trigonal ReMn3H2 (P-3m1, trigonal) by DFT-PBE => D_calc 11.51 g/cm3, decomposition energy (negative if stable) 27 meV/atom, cohesive energy (E_coh) 4.02 eV/atom, electronic DOS g(EF) 0.74 per eV per atom
hexagonal Ca4Rh3Ir3Al2 (P-6m2, hexagonal) by DFT-r2SCAN => D_calc 8.59 g/cm3, decomposition energy (negative if stable) 46 meV/atom, cohesive energy (E_coh) 5.07 eV/atom, electronic DOS g(EF) 0.51 per eV per atom
trigonal Ba2CoRhN2 (P-3m1, trigonal) by r2SCAN+rVV10 => D_calc 5.25 g/cm3, decomposition energy (negative if stable) 60 meV/atom, cohesive energy (E_coh) 4.68 eV/atom
monoclinic K2NbS3 (C2/m, monoclinic) by DFT-r2SCAN => D_calc 2.72 g/cm3, decomposition energy (negative if stable) 35 meV/atom, cohesive energy (E_coh) 4.24 eV/atom
monoclinic Cs5Na4Ce3F18 (Cm, monoclinic) by r2SCAN+U => D_calc 4.35 g/cm3, decomposition energy (negative if stable) 39 meV/atom
monoclinic CuAs2Cl (C2/m, monoclinic) by DFT-r2SCAN => D_calc 4.56 g/cm3, decomposition energy (negative if stable) 6 meV/atom, cohesive energy (E_coh) 3.06 eV/atom
chalcopyrite MgSiP2 by DFT-PBE => D_calc 2.24 g/cm3, decomposition energy (negative if stable) -57 meV/atom, cohesive energy (E_coh) 3.70 eV/atom [experimental value: density = 2.296 g/cm³ (chalcopyrite, X-ray)]
orthorhombic Ba3GeO (Pnma, orthorhombic) by DFT-r2SCAN => D_calc 5.35 g/cm3, decomposition energy (negative if stable) -29 meV/atom, cohesive energy (E_coh) 4.08 eV/atom
orthorhombic HgAu2SnSe4 (I222, orthorhombic) by r2SCAN+rVV10 => D_calc 8.05 g/cm3, cohesive energy (E_coh) 3.04 eV/atom
monoclinic UO3 (P2/m, monoclinic) by DFT-r2SCAN => D_calc 6.40 g/cm3, decomposition energy (negative if stable) 9 meV/atom, cohesive energy (E_coh) 6.71 eV/atom [experimental value: UO3 (orthorhombic): density = 7.29 g/cm³ (printed as relative density)]
tetragonal LaNi2Ge2 (I4/mmm, tetragonal) by DFT-r2SCAN => D_calc 7.70 g/cm3, decomposition energy (negative if stable) -39 meV/atom, cohesive energy (E_coh) 4.90 eV/atom, electronic DOS g(EF) 0.79 per eV per atom
rhombohedral Ca2Y2P3 (R-3m, rhombohedral) by r2SCAN+rVV10 => D_calc 3.03 g/cm3, decomposition energy (negative if stable) 71 meV/atom, cohesive energy (E_coh) 4.89 eV/atom, electronic DOS g(EF) 0.19 per eV per atom
tetragonal Mn5Fe2Ir9 (I4/mmm, tetragonal) by DFT-r2SCAN => D_calc 16.14 g/cm3, decomposition energy (negative if stable) 49 meV/atom, cohesive energy (E_coh) 5.90 eV/atom, electronic DOS g(EF) 0.75 per eV per atom
orthorhombic Sc(OH)2Br (Pcca, orthorhombic) by r2SCAN+rVV10 => D_calc 3.12 g/cm3, decomposition energy (negative if stable) 54 meV/atom, cohesive energy (E_coh) 4.72 eV/atom
orthorhombic LaVO2N (P2_12_12_1, orthorhombic) by DFT-r2SCAN => D_calc 6.58 g/cm3, cohesive energy (E_coh) 6.49 eV/atom
LaIr5 (P6/mmm) by DFT-r2SCAN => D_calc 17.11 g/cm3, cohesive energy (E_coh) 6.90 eV/atom, electronic DOS g(EF) 1.24 per eV per atom